Crystal, System, Theory, Remark, Result
shorted FeCAP made of (111)-oriented Pca21 Hf0.5Zr0.5O2 and Ru(0001) electrodes, "6 cation planes thick, ordered alloy, hcp Ru strained to fit the film, abrupt single-domain model, polarization counted from cubic fluorite, with W in place of all the outermost cations and 1 O added for each outermost cation at its top interface, polarized toward the top interface, at the interface that the polarization points away from", r²SCAN+rVV10, not checked against measurements; the film became distorted at an interface, distance along the interface normal from the film's last cations to the 1st electrode layer 2.87 Å; rumpling of the electrode's first atomic plane 0.14 Å; electrode Bader charge (half nearest the interface) 1.15 e/nm²; mean Bader charge on the outermost oxygen atoms of the film -1.25 e; maximum O–cation rumpling at the film's termination (positive for O outward) 0.95 Å
parallel-plate capacitor of wurtzite-type Al0.67Sc0.33N(0001) with both Mo(110) plates grounded, "8 cation planes thick, ordered alloy with zigzag chains of the rarer cation, bcc Mo strained to fit the film, abrupt single-domain model, with 1 N added for each outermost cation at its top interface, polarized toward the top interface, at the interface that the polarization points away from", r²SCAN+rVV10, not checked against measurements, distance along the interface normal from the film's last cations to the 1st electrode layer 2.56 Å; rumpling of the electrode's first atomic plane 0.28 Å; electrode Bader charge (half nearest the interface) 3.43 e/nm²; mean Bader charge on the outermost nitrogen atoms of the film -2.01 e; maximum N–cation rumpling at the film's termination (positive for N outward) 0.86 Å
P4mm BaTiO3(001) slab between two SrO-terminated SrRuO3(001) electrodes held at the same potential, "17 cation planes thick, ending in TiO2, cubic perovskite SrRuO3 strained to fit the film, abrupt single-domain model, with Al in place of all the outermost cations at its top interface, polarized toward the top interface, reached by spontaneous reversal from the opposite polarity, at the interface that the polarization points toward", r²SCAN+rVV10, not checked against measurements, distance along the interface normal from the film's last cations to the 1st electrode layer 1.82 Å; rumpling of the electrode's first atomic plane 0.20 Å; electrode Bader charge (half nearest the interface) 2.39 e/nm²; mean Bader charge on the outermost oxygen atoms of the film -1.56 e; maximum O–cation rumpling at the film's termination (positive for O outward) 0.06 Å
shorted FeCAP made of (001)-oriented Pca21 Hf0.5Zr0.5O2 and W(110) electrodes, "8 cation planes thick, ordered alloy, bcc W strained to fit the film, abrupt single-domain model, polarization counted from cubic fluorite, with 1/2 O removed and 1/2 F added for each outermost cation at its top interface, polarized away from the top interface, at the interface that the polarization points away from", r²SCAN+rVV10, not checked against measurements, distance along the interface normal from the film's last cations to the 1st electrode layer 3.00 Å; rumpling of the electrode's first atomic plane 0.32 Å; electrode Bader charge (half nearest the interface) 1.63 e/nm²; mean Bader charge on the outermost fluorine atoms of the film -0.78 e; mean Bader charge on the outermost oxygen atoms of the film -1.28 e; maximum F–cation rumpling at the film's termination (positive for F outward) 1.46 Å
shorted FeCAP made of (001)-oriented Pca21 Hf0.5Zr0.5O2 and Mo(110) electrodes, "8 cation planes thick, ordered alloy, at +2% biaxial strain, bcc Mo strained to fit the film, abrupt single-domain model, polarization counted from cubic fluorite, at the interface that the polarization points toward", r²SCAN+rVV10, not checked against measurements; the film reconstructed here, distance along the interface normal from the film's last cations to the 1st electrode layer 2.51 Å; rumpling of the electrode's first atomic plane 0.36 Å; electrode Bader charge (half nearest the interface) 0.58 e/nm²; mean Bader charge on the outermost oxygen atoms of the film -1.28 e; maximum O–cation rumpling at the film's termination (positive for O outward) 1.06 Å
polar tetragonal (P4mm) PbTiO3(001) slab between the (001) faces of two short-circuited platinum electrodes, "17 cation planes thick, ending in TiO2, fcc Pt strained to fit the film, abrupt single-domain model, with Sn in place of all the outermost cations at its top interface, polarized toward the top interface, at the interface that the polarization points away from", r²SCAN+rVV10, not checked against measurements, distance along the interface normal from the film's last cations to the 1st electrode layer 2.39 Å; rumpling of the electrode's first atomic plane 0.00 Å; electrode Bader charge (half nearest the interface) 1.92 e/nm²; mean Bader charge on the outermost oxygen atoms of the film -1.08 e; maximum O–cation rumpling at the film's termination (positive for O outward) 0.34 Å
parallel-plate capacitor of wurtzite-type Al0.67Sc0.33N(0001) with both Al(111) plates grounded, "6 cation planes thick, ordered alloy with zigzag chains of the rarer cation, fcc Al strained to fit the film, abrupt single-domain model, at the interface that the polarization points away from", r²SCAN+rVV10, not checked against measurements; an electrode reconstructed, distance along the interface normal from the film's last cations to the 1st electrode layer 2.59 Å; rumpling of the electrode's first atomic plane 0.88 Å; electrode Bader charge (half nearest the interface) 5.70 e/nm²; mean Bader charge on the outermost nitrogen atoms of the film -2.29 e; maximum N–cation rumpling at the film's termination (positive for N outward) 0.57 Å
P4mm PbTiO3(001) slab between two SrO-terminated SrRuO3(001) electrodes held at the same potential, "17 cation planes thick, ending in TiO2, cubic perovskite SrRuO3 strained to fit the film, abrupt single-domain model, with Sn in place of all the outermost cations at its top interface, polarized away from the top interface, at the interface that the polarization points toward", r²SCAN+rVV10, not checked against measurements, distance along the interface normal from the film's last cations to the 1st electrode layer 1.93 Å; rumpling of the electrode's first atomic plane 0.24 Å; electrode Bader charge (half nearest the interface) 0.11 e/nm²; mean Bader charge on the outermost oxygen atoms of the film -1.29 e; maximum O–cation rumpling at the film's termination (positive for O outward) -0.16 Å
ferroelectric Pca2_1 Hf0.5Zr0.5O2(001) film sandwiched between Ti-terminated TiN(111) electrodes under short-circuit conditions, "8 cation planes thick, ordered alloy, at -1% biaxial strain, rock-salt TiN strained to fit the film, abrupt single-domain model, polarization counted from cubic fluorite, at the interface that the polarization points toward", r²SCAN+rVV10, not checked against measurements, distance along the interface normal from the film's last cations to the 1st electrode layer 2.63 Å; rumpling of the electrode's first atomic plane 0.28 Å; electrode Bader charge (half nearest the interface) 4.35 e/nm²; mean Bader charge on the outermost oxygen atoms of the film -1.33 e; maximum O–cation rumpling at the film's termination (positive for O outward) 1.50 Å
ferroelectric Pca2_1 Hf0.5Zr0.5O2(001) film sandwiched between B-terminated ZrB2(0001) electrodes under short-circuit conditions, "8 cation planes thick, ordered alloy, AlB2-type ZrB2 strained to fit the film, abrupt single-domain model, polarization counted from cubic fluorite, at the interface that the polarization points toward", r²SCAN+rVV10, not checked against measurements; the film reconstructed here, distance along the interface normal from the film's last cations to the 1st electrode layer 2.16 Å; rumpling of the electrode's first atomic plane 0.32 Å; electrode Bader charge (half nearest the interface) -0.82 e/nm²; mean Bader charge on the outermost oxygen atoms of the film -1.40 e; maximum O–cation rumpling at the film's termination (positive for O outward) 0.84 Å
polar tetragonal (P4mm) KNbO3(001) slab between the (001) faces of two short-circuited silver electrodes, "16 cation planes thick, ending in NbO2 below and KO above, fcc Ag strained to fit the film, abrupt single-domain model, polarized toward the top interface, reached by spontaneous reversal from the opposite polarity, at the interface that the polarization points away from", r²SCAN+rVV10, not checked against measurements, distance along the interface normal from the film's last cations to the 1st electrode layer 2.71 Å; rumpling of the electrode's first atomic plane 0.00 Å; electrode Bader charge (half nearest the interface) 0.73 e/nm²; mean Bader charge on the outermost oxygen atoms of the film -1.21 e; maximum O–cation rumpling at the film's termination (positive for O outward) 0.25 Å
ferroelectric Pca2_1 ZrO2(001) film sandwiched between Ti-terminated TiN(111) electrodes under short-circuit conditions, "6 cation planes thick, rock-salt TiN strained to fit the film, abrupt single-domain model, polarization counted from cubic fluorite, at the interface that the polarization points away from", r²SCAN+rVV10, not checked against measurements, distance along the interface normal from the film's last cations to the 1st electrode layer 2.76 Å; rumpling of the electrode's first atomic plane 0.17 Å; electrode Bader charge (half nearest the interface) 5.87 e/nm²; mean Bader charge on the outermost oxygen atoms of the film -1.41 e; maximum O–cation rumpling at the film's termination (positive for O outward) 1.63 Å
short-circuited capacitor of tetragonal P4mm BaTiO3(001) with Ru-terminated RuAl(001) electrodes, "17 cation planes thick, ending in TiO2, CsCl-type RuAl strained to fit the film, abrupt single-domain model, at the interface that the polarization points toward", r²SCAN+rVV10, not checked against measurements; the electrode is strained by up to 5.9%, distance along the interface normal from the film's last cations to the 1st electrode layer 1.94 Å; rumpling of the electrode's first atomic plane 0.00 Å; electrode Bader charge (half nearest the interface) 0.64 e/nm²; mean Bader charge on the outermost oxygen atoms of the film -1.19 e; maximum O–cation rumpling at the film's termination (positive for O outward) -0.11 Å
ferroelectric Pca2_1 HfO2(001) film sandwiched between W-terminated WN(0001) electrodes under short-circuit conditions, "8 cation planes thick, NiAs-type WN strained to fit the film, abrupt single-domain model, polarization counted from cubic fluorite, at the interface that the polarization points toward", r²SCAN+rVV10, not checked against measurements; the electrode is strained by up to 6.7%, distance along the interface normal from the film's last cations to the 1st electrode layer 2.55 Å; rumpling of the electrode's first atomic plane 0.28 Å; electrode Bader charge (half nearest the interface) -0.29 e/nm²; mean Bader charge on the outermost oxygen atoms of the film -1.25 e; maximum O–cation rumpling at the film's termination (positive for O outward) 0.65 Å